Calculated properties

formula	space group	system	method	remark	result	experiment
Ru3Ag2NiAl2	P4/mmm	on the lattice of Ru3Ir2NiAl2	DFT (PBEsol)	-	density of states within about 0.2 eV of the Fermi energy 1.084 states/eV per atom; spin polarization near the Fermi level 0.16 %; largest local spin magnetic moment μ_spin 0.882 μB	-
TaW2Sn	Ama2	-	vdW-DF-cx	-	density of states within about 0.2 eV of the Fermi energy 0.460 states/eV per atom	-
Nb2MoSi2	P4/mbm	-	DFT (PBEsol)	-	density of states within about 0.2 eV of the Fermi energy 0.608 states/eV per atom	-
NiAs-type CrS	-	on the lattice of NbS	DFT (PBEsol)	-	density of states within about 0.2 eV of the Fermi energy 0.857 states/eV per atom; Fermi velocity averaged over the Fermi surface 3.236 10⁵ m/s; spin polarization near the Fermi level -14.44 %; largest local spin magnetic moment μ_spin 2.900 μB	unstrained CrS (monoclinic, C2/c): ordered moment 3.4 μB (for Cr, neutron diffraction)
Zr2VSb	P4/mmm	-	BLYP	-	density of states within about 0.2 eV of the Fermi energy 0.788 states/eV per atom; Fermi velocity averaged over the Fermi surface 3.022 10⁵ m/s	-
YZr7	Immm	-	DFT (PBEsol)	-	density of states within about 0.2 eV of the Fermi energy 0.841 states/eV per atom	-
Nb6CuAsP	P-6	+2.4% biaxial strain in the (0001) plane	DFT (PBEsol)	-	density of states within about 0.2 eV of the Fermi energy 0.888 states/eV per atom; E_strained − E_unstrained 13.70 meV per atom; average in-plane stress (σ_xx + σ_yy)/2 (tensile > 0) 5.574 GPa	-
Pd2PtGa2	C2	-	HSE06 hybrid DFT	-	density of states within about 0.2 eV of the Fermi energy 0.160 states/eV per atom	-
W3Mo5	Imm2	-	DFT-LDA	-	density of states within about 0.2 eV of the Fermi energy 0.560 states/eV per atom	-
Nb5Sn	Cmmm	-	r2SCAN+SOC	-	density of states within about 0.2 eV of the Fermi energy 0.800 states/eV per atom	-
NbPd	P2/m	-	DFT-LDA	-	density of states within about 0.2 eV of the Fermi energy 0.733 states/eV per atom	-
Co4Cu5Ni	P2/m	+1.6% uniaxial strain along [100]	EV93	-	density of states within about 0.2 eV of the Fermi energy 0.932 states/eV per atom; spin polarization near the Fermi level -64.24 %; largest local spin magnetic moment μ_spin 1.775 μB	-
Cu4Zn3	I4/mmm	-	DFT (PBEsol)	-	density of states within about 0.2 eV of the Fermi energy 0.277 states/eV per atom	-
Sc2FeVO6	R3	-2.4% biaxial strain in the (0001) plane	r2SCAN meta-GGA	doubtful	density of states within about 0.2 eV of the Fermi energy 0.565 states/eV per atom; spin polarization near the Fermi level -2.75 %; E_strained − E_unstrained 15.49 meV per atom; average in-plane stress (σ_xx + σ_yy)/2 (tensile > 0) -9.402 GPa	-
FeCoPdNi	P2/m	+1% biaxial strain in the (001) plane	AM05	-	density of states within about 0.2 eV of the Fermi energy 0.977 states/eV per atom; Fermi velocity averaged over the Fermi surface 3.056 10⁵ m/s; spin polarization near the Fermi level -69.50 %; largest local spin magnetic moment μ_spin 2.831 μB	-
SrAu2Ga2	P4/nmm	at 3 GPa	HSEsol+SOC	-	density of states within about 0.2 eV of the Fermi energy 0.344 states/eV per atom	-
V2OF5	C2	-3.6% biaxial strain in the (001) plane, other dimensions held	DFT (PBEsol)	-	density of states within about 0.2 eV of the Fermi energy 0.539 states/eV per atom; spin polarization near the Fermi level 100 %; E_strained − E_unstrained 4.932 meV per atom; average in-plane stress (σ_xx + σ_yy)/2 (tensile > 0) -1.775 GPa	-
Sc5Sb4Te	Immm	-	DFT (PBEsol)	-	density of states within about 0.2 eV of the Fermi energy 0.265 states/eV per atom	-
Ti2Ni7	Fmmm	-	r2SCAN meta-GGA	-	density of states within about 0.2 eV of the Fermi energy 0.938 states/eV per atom	-
Ga2SSe2	P-3m1	-	PBEsol+D3	-	density of states within about 0.2 eV of the Fermi energy 0.305 states/eV per atom	-
RuP	Immm	-	DFT-LDA	-	density of states within about 0.2 eV of the Fermi energy 0.441 states/eV per atom; Fermi velocity averaged over the Fermi surface 5.191 10⁵ m/s	-
TaS2	Fmm2	-	r2SCAN+D3(BJ)	-	density of states within about 0.2 eV of the Fermi energy 0.748 states/eV per atom; Fermi velocity averaged over the Fermi surface 2.693 10⁵ m/s	-
Sc3Pd2Al4	P-6	on the lattice of Sc3Pd2In4	r2SCAN meta-GGA	-	density of states within about 0.2 eV of the Fermi energy 0.373 states/eV per atom; VRH shear modulus G 42.35 GPa; Young's modulus E in the Hill approximation 100.6 GPa; C11 104.7 GPa; C12 20.79 GPa; C13 37.93 GPa	-
SrAuGe3	I4mm	-	BEEF-vdW	-	density of states within about 0.2 eV of the Fermi energy 0.312 states/eV per atom	-
GaBiSe2Te	P3m1	+1.6% biaxial strain in the (0001) plane	DFT-LDA	-	density of states within about 0.2 eV of the Fermi energy 0.109 states/eV per atom; E_strained − E_unstrained 3.606 meV per atom; average in-plane stress (σ_xx + σ_yy)/2 (tensile > 0) 1.431 GPa	-
Ta4AlSn	I422	-	DFT-LDA	-	density of states within about 0.2 eV of the Fermi energy 0.726 states/eV per atom	-
Pt2GeSi2	P63/mmc	on the lattice of Pt2SnSi2	DFT-LDA	-	density of states within about 0.2 eV of the Fermi energy 0.377 states/eV per atom	-
PtPdAuGa	P4mm	-	HSEsol	-	density of states within about 0.2 eV of the Fermi energy 0.225 states/eV per atom; Fermi velocity averaged over the Fermi surface 10.47 10⁵ m/s	-
LaY3Ag2	P4/mmm	+1.2% uniaxial strain along [110]	r2SCAN+SOC	-	density of states within about 0.2 eV of the Fermi energy 1.043 states/eV per atom; E_strained − E_unstrained 0.711 meV per atom; stress along the uniaxial loading direction (positive for tension) 0.682 GPa	-
USAs	P4/nmm	-	AM05	-	density of states within about 0.2 eV of the Fermi energy 1.677 states/eV per atom; spin polarization near the Fermi level 74.47 %; largest local spin magnetic moment μ_spin 2.055 μB	ordered moment 1.14 μB (for U, neutron diffraction)
TaTiMoPd	P4mm	on the lattice of HfTiMoPd	optB88-vdW	-	density of states within about 0.2 eV of the Fermi energy 0.841 states/eV per atom; Fermi velocity averaged over the Fermi surface 3.383 10⁵ m/s	-
MnTe2	Cmce	+1.6% biaxial strain in the (001) plane	rev-vdW-DF2	-	density of states within about 0.2 eV of the Fermi energy 0.748 states/eV per atom; spin polarization near the Fermi level -15.91 %; largest local spin magnetic moment μ_spin 2.992 μB; μ_orb of the most magnetic element 0.075 μB; E_strained − E_unstrained 1.684 meV per atom; average in-plane stress (σ_xx + σ_yy)/2 (tensile > 0) 0.628 GPa	unstrained MnTe2 (cubic, Pa-3): ordered moment 5 μB (for Mn, 4.2 K)